* Cu3Ti-type Cu3Sn, applied [010]–[100] shear of +4.5%: optB86b-vdW electronic density of states near the Fermi level (within about 0.2 eV) 0.267 states/eV per atom, total energy per atom referenced to zero strain 5.173 meV per atom, τ_shear 2.515 GPa
* WTiSe3Te in P3m1: HSE (remark: doubtful: it includes the strain energy of another functional's geometry) heat of formation -0.69 eV atom⁻¹
* rhombohedral LaYS2 in R-3m, No. 166: GGA-PBEsol resistivity–mean free path product in the basal plane 12.16 10⁻¹⁶ Ω m², ρ × λ parallel to the c axis 10.65 10⁻¹⁶ Ω m²
* tetragonal ZrPd2Au in I4/mmm, No. 139, under 10 GPa: EAM (force field) lowest zone-center optical phonon frequency (negative if imaginary) 105.4 cm-1
* rhombohedral Sr2AuO2Br in R-3m, No. 166: MACE-MPA-0 (machine-learned potential) atomic volume 23.7 Å³/atom
* tetragonal BaCa2PSb in P4mm, No. 99: GGA-PBEsol static dielectric constant ε_0 14.1
* cubic Re3Sn in Pm-3n, No. 223: r²SCAN computed E_g 0.00 eV
* tetragonal SrTaNO2 in I4cm, No. 108: GGA-PBEsol hole effective mass (harmonic mean over directions) 0.485 m₀, VRH shear modulus G 104.8 GPa, Young's modulus E in the Hill approximation 256.3 GPa, elastic tensor component C11 305.4 GPa, elastic tensor component C12 94.33 GPa, elastic tensor component C13 97.04 GPa
* V4MoAl in P4/mmm: OFR2 electronic density of states near the Fermi level (within about 0.2 eV) 0.817 states/eV per atom
* trigonal CaMg5As4 in P-3m1, No. 164, (10-10) plane strained biaxially by -3%: HSE lowest zone-center optical phonon frequency (negative if imaginary) 68.28 cm-1
* orthorhombic Mn3CoRu5Bi3 in Imm2, No. 44: MACE-MPA-0 (machine-learned potential) VRH shear modulus G 67.29 GPa, Young's modulus E in the Hill approximation 179.8 GPa, highest zone-center phonon frequency of the computed cell 201.6 cm-1, excess enthalpy over a mechanical mixture of Fm-3m MnRu2Bi and Fm-3m MnCo2Bi 12.09 meV per atom, VRH Poisson's ratio 0.336, longitudinal wave speed c_L in a polycrystal 4.795 km s⁻¹
* orthorhombic FeMn2Pt2Ni4 in Immm, No. 71: LDA (VWN) (remark: not the ground state) electronic density of states near the Fermi level (within about 0.4 eV) 1.444 states/eV per atom, spin polarization near E_F 20.06 %, largest atomic spin magnetic moment 2.609 μB
* tetragonal La5YAu4Ag2 in I4mm, No. 107: r²SCAN atomic volume 26.5 Å³/atom
* YLuV2O8 in I-4: r²SCAN (remark: without LO-TO splitting) highest Γ-point phonon frequency 845 cm-1
* tetragonal Y3Au2Ga in P4/mmm, No. 123: r²SCAN atomic volume 23.0 Å³/atom
* Na2In2OSe3 in C2: HISS electron band mass 0.25 m₀
* orthorhombic TiCuZnAl in Pmmm, No. 47: PET-OMAD-S (machine-learned potential) (remark: without LO-TO splitting) highest Γ-point phonon frequency 341 cm-1
* trigonal Ag2Ga3 in P-3m1, No. 164: MACE-MPA-0 (machine-learned potential) heat of formation 0.04 eV atom⁻¹
* orthorhombic ZnSbSe in Pmn21, No. 31: HSE electronic density of states near the Fermi level (within about 0.2 eV) 0.268 states/eV per atom
* rhombohedral ordered Cd0.4Zn0.6S0.8Te0.2 in R3m, No. 160, fixed Mg2Zn3S4Te cell: HSE computed smallest direct gap 0.549 eV
* orthorhombic NiCu in Pmmn, No. 59: PET-OMat-S (machine-learned potential) atomic volume 11.2 Å³/atom
* monoclinic BiSbSTe2 in Cm, No. 8, -2% uniaxial deformation along [010]: LDA computed smallest direct gap 0.465 eV
* Nb2Si in I4/mcm, on the lattice of Zr2Si: r²SCAN mean NN distance 2.748 Å, mean distance d_avg of the 15 nearest atoms from the Nb site 3.218 Å
* monoclinic CaMg3SnN4 in Cm, No. 8: r²SCAN (remark: doubtful) hole effective mass (harmonic mean over directions) 1.186 m₀
* tetragonal Mg2AuGaSe4 in I-42m, No. 121, under 8 GPa: r²SCAN+D3(BJ) computed E_g 1.80 eV
* tetragonal Ca4BiTe2Br in I4/mmm, No. 139: GAM (remark: doubtful) average electronic part of the relative permittivity 7.283, directionally averaged long-wavelength refractive index 2.699
* monoclinic CsLiSnBr4Cl2 in C2, No. 5, (001) plane strained biaxially by -2%: GGA-PBEsol total energy per atom referenced to zero strain 1.999 meV per atom, mean in-plane stress (negative in compression) -0.475 GPa
* rhombohedral Mg2Sc3AlO8 in R-3m, No. 166: r²SCAN highest zone-center phonon frequency of the computed cell 667.5 cm-1, excess enthalpy over a mechanical mixture of Fd-3m MgAl2O4 and Fd-3m MgSc2O4 42.78 meV per atom
* Rb2AsAgCl6 in Fm-3m: r²SCAN atomic volume 27.4 Å³/atom
* tetragonal HfZrIn in P4/nmm, No. 129: GGA-PBEsol heat of formation -0.15 eV atom⁻¹
* orthorhombic Li2BaSnTe2Se2 in Fmm2, No. 42: PET-OMat-S (machine-learned potential) VRH shear modulus G 12.08 GPa, Young's modulus E in the Hill approximation 31.24 GPa, VRH Poisson's ratio 0.293, longitudinal wave speed c_L in a polycrystal 3.011 km s⁻¹, S-wave velocity of the polycrystalline material 1.628 km s⁻¹, Θ_D (elastic) 172.0 K
* cubic TiPdNiIn in F-43m, No. 216: RPA@r²SCAN heat of formation -0.47 eV atom⁻¹